With r²SCAN-D4/SMD//B3LYP-D4, we obtain for the aqueous cleavage of the Si-O bond of Si(CH2SiH3)(OH)2-OSiH3 (a cluster model of a low-k film or a silane's monolayer) by HF with H3O⁺ (3 additional explicit water molecules, 1 M preassociated etchant, associative pathway) (remark: this method missed its lab check) an overall free-energy barrier ΔG‡ (25 °C, largest climb from the reactants or any earlier minimum) of 70.8 kJ mol⁻¹ and a log10 k (Eyring, per bond, k in s⁻¹, 25 °C, 1 M preassociated etchant) of 0.4. With transition-state theory on HSE06-D3(BJ)//r²SCAN+rVV10 with a CCSD(T) cluster correction, we obtain for the reaction GeH3CH3(g) → GeH2CH3* + H* (dissociative adsorption) at the two atoms of one dimer (bare Si and bare Si) on hydrogen-passivated (2×1) reconstruction of the silicon (001) surface, outside the reaction site (2.36 nm² surface cell) (remark: r2SCAN+rVV10 missed its lab check on barriers) a log10[k(800 °C)/s⁻¹], starting from the adsorbed state of 10.2 and a log10[k(1000 °C)/s⁻¹], starting from the adsorbed state of 10.5. With HISS, we obtain for an Ga3≡N• dangling bond near the Al2SiO5/GaN(0001) interface (1.1 Å into the GaN from interface 2, the N face, (000-1), of GaN against Al2SiO5, total charge 0, reaction: N• + H2 → N-H + H) (remark: one path at one site in one model; the start was held apart, and is no minimum; the released atom ends up bonded, not free; not checked against measurements) an IS energy referenced to the separated reactants, neutral dangling bond and gas-phase H2 of 0.68 eV. Calculations on acetone adsorbed on amorphous SiO2 film surface with an areal OH density of 4.1/nm² (1.45 nm² supercell) with transition-state theory on rev-vdW-DF2//r²SCAN+rVV10 (remark: not checked against measurements; one patch of a glass that a learned potential made; the slab has a lower form) yield an Arrhenius activation energy of molecular desorption at 250 °C of 1.04 eV, a base-10 logarithm of the rate constant for desorption of the intact molecule in s⁻¹ at 150 °C of 5.2, a base-10 logarithm of the rate constant for desorption of the intact molecule in s⁻¹ at 250 °C of 7.6, a base-10 logarithm of the rate constant for desorption of the intact molecule in s⁻¹ at 350 °C of 9.1 and a base-10 logarithm of the rate constant for desorption of the intact molecule in s⁻¹ at 450 °C of 10.3. With DFT (LDA), we obtain for wurtzite AlN co-doped with Ca (16.7% of cation sites) and Ti (16.7% of cation sites) ((0001) film, equibiaxial strain 0%, one SQS realization (Al32Ca8Ti8N48), single polarization domain) (remark: not checked against measurements) a piezoelectric coefficient e33 of 1.75 C/m2, a piezoelectric coefficient e31 of -0.64 C/m2, a piezoelectric coefficient e15 of -0.33 C/m2 and an e31,f of -1.56 C/m2. With DFT-r2SCAN, we obtain for a Si atom (bonded to 2 O at 1.64 to 1.65 Å and 4 Mo at 2.55 to 2.98 Å; 2.0 Å into the amorphous SiO2 from the electrode's outer plane) in a stack of Mo(110)/amorphous SiO2/Mo(110) with an excess of 1.8 O atoms nm⁻² (remark: one small model of the interface; the stack has a lower, rebuilt form) a ground-state QTAIM charge of Si of 1.41 e and an increase in electron population on the core-hole atom from states within about 1 eV of the Fermi energy of 0.07. With r²SCAN+rVV10, we obtain for the reaction HfCp2Cl2 → C10H9Cl2Hf* + H* (by C-H scission; HfCp2Cl2 = dichlorobis(cyclopentadienyl)hafnium) at a full inhibitor layer of butanethiol (bound by BuSH → C4H9* + S* + ½ H2; 2.7 per nm²) on bare W(110) (1.48 nm² cell) (remark: the inhibitors move aside, over an unknown barrier) a Bader charge on the reacting C atom in the transition state of -0.46 e and a Bader charge on the reacting H atom in the transition state of -0.14 e. With scalar-relativistic Hartree-Fock, we obtain for a two-atom system of uncharged Rb and Pb in free space (lowest state identified, atoms colliding head-on, vs. initial relative kinetic energy) (remark: not checked against measurements) a minimum approach distance at an energy of 300 eV of 0.987 Å, a minimum approach distance at an energy of 1000 eV of 0.730 Å and a minimum approach distance at an energy of 3000 eV of 0.528 Å. With optB88-vdW//rev-vdW-DF2, we obtain for Ta(CH3O)(NH3)* decomposition to Ta(CH3O)* and NH3* over the N-terminated (10-11) facet of epsilon-TaN (remark: this method puts whole depositions too far uphill) a reaction energy with each species adsorbed separately of -0.44 eV. With r²SCAN-D4//PBE0-D3(BJ), we obtain for the gas-phase reaction Ge(NEtMe)4 + H2O → Ge(NEtMe)3(OH) + HNEtMe (remark: not checked against measurements; the barrier from the reactants' complex may be much higher) an enthalpy of activation, ΔH‡, at T = 298 K for a single step, with separated reactants as the zero of enthalpy of 57.9 kJ mol⁻¹. Calculations on the Co_{Ge} defect in ordered Ge0.25Si0.75 (P-4m2) (ordered compound, μi set to the pure elements) with rev-vdW-DF2 with HSE06 band edges (remark: not checked against measurements) yield an E_form (EF at midgap) of 1.39 eV and an equilibrium charge state for a mid-gap Fermi level of 0.00 e. With optB86b-vdW on r²SCAN geometries, we obtain for the Mn_{i} defect in TiAlN2 (I4_1/amd) (chemically ordered alloy) (remark: not checked against measurements) a dissolution energy of Mn, referenced to bulk Mn of 7.22 eV.